Calculated properties

PtS2SnTe2 (space group P3m1) by r2SCAN+rVV10 -> average DOS within approximately ±0.4 eV of the Fermi level 0.243 states/eV per atom
Pd4Ag5 (space group I4/mmm), (001) surface, 4.0 Å film by SOGGA (remark: doubtful: it includes the strain energy of another functional's geometry) -> surface energy per unit area 1.58 J m⁻²
Al8CuRhTi2 (space group P4/mmm), Hg-on-Al substitution (next to 5 Al, 2 Rh and 2 Ti), on 1 of 16 sublattice sites by r2SCAN+SOC -> average DOS within approximately ±0.4 eV of the Fermi level 0.485 states/eV per atom
NO2SrTa (space group I4cm), Ba-on-Sr substitution, on 1 of 8 sublattice sites by B1WC -> theoretical largest energy gap near the Fermi level 2.635 eV, theoretical ε(lowest unoccupied) − ε(highest occupied) 2.635 eV [lab value: undoped NO2SrTa (perovskite, I4/mcm): optical gap 2.1 eV (powder, 298 K, diffuse reflectance onset)]
chalcopyrite As2BeGe, (110) face, slab thickness = 7.6 Å by hybrid DFT (HSE06) -> surface energy per unit area 0.91 J m⁻²
BaRu2BP (space group I4mm), neutral B interstitial, 25-atom cell, from the pure elements by N12 (remark: doubtful: it includes the strain energy of another functional's geometry) -> formation energy 1.73 eV
Ba2CuSr2 (space group P4/mmm), neutral native Cu interstitial, 30-atom cell, chemical potentials of the pure elements by DFT (r2SCAN) -> formation energy 0.25 eV
Al3As4Ga3Sb2 (space group P3m1), neutral Ga-on-Al antisite defect (site 3 of 3), 48-atom cell, chemical potentials of the pure elements by hybrid DFT (HSE06) (remark: doubtful: it includes the strain energy of another functional's geometry) -> formation energy 0.12 eV
Au2Cu (space group I4/mmm), (001) surface, 16.5 Å film by DFT (PBEsol) -> work function Φ 5.07 eV
Hf2Se2Te4Ti (space group C2/m), atomically thin sheet, 1L by rVV10 -> cleavage energy E_cl 0.39 J m⁻²
AlPb2Zr5 (space group C2/c), Ge-on-Al substitution, on 1 of 4 sublattice sites by DFT (r2SCAN) -> a 12.61 angstrom, cell parameter along the b axis 11.31 angstrom, c 5.567 angstrom, mean dopant-site bond length (CN = 10) 2.870 angstrom, volumetric strain based on volume per atom -0.463 %
Ta4NbC5 (space group I4/m), (001) surface, 8.9 Å film by hybrid DFT (HSE06) (remark: doubtful: it includes the strain energy of another functional's geometry) -> surface energy per unit area 1.66 J m⁻²